{"formula": "LaHg2", "sg": "P6/mmm", "case": "(11-20) surface, 7.5 Å film", "xc": "DFT (PBEsol)", "remark": "doubtful", "shortest distance between two atoms [Å]": 2.916}
{"formula": "LuGa3", "sg": "Pm-3m", "case": "(111) surface, 9.6 Å film", "xc": "DFT (r2SCAN)", "remark": "doubtful", "shortest distance between two atoms [Å]": 2.806}
{"formula": "Na2CoGaO4", "sg": "C2/m", "xc": "DFT (PBEsol)", "shortest distance between two atoms [Å]": 1.943}
{"formula": "monoclinic CoGe", "sg": "C2/m", "xc": "DFT (PBE)", "shortest distance between two atoms [Å]": 2.375}
{"formula": "AlGa5As6", "sg": "Cm", "xc": "DFT (PBE)", "shortest distance between two atoms [Å]": 2.483}
{"formula": "Ni3Bi4", "sg": "C2/m", "xc": "DFT (PBEsol)", "shortest distance between two atoms [Å]": 2.661}
{"formula": "gamma-TaNO", "xc": "DFT (PBEsol)", "shortest distance between two atoms [Å]": 1.911}
{"formula": "ordered Hf0.75Zr0.25N", "sg": "C2/m", "xc": "DFT (r2SCAN)", "shortest distance between two atoms [Å]": 2.231}
{"formula": "ordered In0.8Ga0.2As0.4Sb0.6", "sg": "Cm", "xc": "DFT (r2SCAN)", "shortest distance between two atoms [Å]": 2.484}
{"formula": "ZnTiMoO6", "sg": "Cm", "xc": "DFT-LDA", "shortest distance between two atoms [Å]": 1.720}
{"formula": "TaWSi4", "sg": "C2/m", "xc": "DFT (PBE)", "shortest distance between two atoms [Å]": 2.641}
{"formula": "Co2AgCu2", "sg": "C2/m", "xc": "DFT (PBEsol)", "shortest distance between two atoms [Å]": 2.470}